a 4-atom Bi cluster on bare CoSi2(111), ending in a Si-Co-Si trilayer (energetically best mounded or standing shape) was studied in r²SCAN+rVV10, where its minimum Bi-Bi interatomic distance in the cluster equals 3.09 angstrom, its nearest-neighbour distance to surface Co equals 2.71 angstrom, its Q_Bader of the cluster equals 0.51 e, its cluster net spin magnetic moment from Hirshfeld analysis equals 0.0 Bohr magnetons and its E_adh, frozen free-cluster reference (positive = bound) equals 8.59 eV.